o-phase Hf0.5Zr0.5O2(100) on an amorphous SiO2 layer, Zr atom (bonded to 6 O at 2.07 to 2.59 Å; 2.0 Å from the defect's centre; 6.1 Å into the orthorhombic Hf0.5Zr0.5O2 from the interface) at an O vacancy (charge -2; 4.5 Å into the orthorhombic Hf0.5Zr0.5O2 from the interface) in a stack | r2SCAN ΔSCF on HSE06 geometries (remark: atoms' shifts narrowly missed their lab check; one small model of the interface; the alloy is an ordered stand-in) | ΔBE (Zr 3d, same atom, with defect minus without) -2.31 eV
a (110) superlattice of perovskite BaTiO3 and BaSnO3, 3 and 1 cation planes in turn, stress-free, space group Pmm2 | r2SCAN+rVV10 (remark: not checked against measurements) | CN_eff(Ti) 5.3 | max. Ti displacement from ideal site 0.18 Å | avg. bond distance for Sn 2.061 Å | minimum Sn bond distance d_min 2.045 Å | CN_eff(Sn) 6 | max. Sn displacement from ideal site 0.04 Å
intermediate of the gas-phase reaction Hf(CH3)2Cp2 + HOSiH2OSiH2OH → Hf(OSiH2OSiH2OH)(CH3)2Cp + CpH, singlet, whose only reacting bonds are the old H-O and the new H-C; path: direct proton transfer from the second OH; second reactant: a molecular model of a pair of neighbouring silanols; surface modeled: silica | ωB97X-D3(BJ) | ΔS with respect to the free reactants at 298 K and 1 bar -178.3 J/(mol K) | Hf···O separation in the additional bonding contact between the reactants 2.00 Å | Mayer bond order of the additional Hf–O bond between the two reactants 0.84 | Hirshfeld charge of the first reactant fragment 0.17 e
a free-standing (110) film of 10 cation layers cut from zinc blende (F-43m) ZnO, indexed on a 4.5 × 4.5 × 4.5 Å cell, 2×2 cell, with 3 HF taken up on each face per 58 Å² cell | r2SCAN+rVV10 (remark: not checked against measurements; sensitive to the arrangement of H; the k-mesh can miss a band edge) | average bulk-based EA of the two surfaces 5.41 eV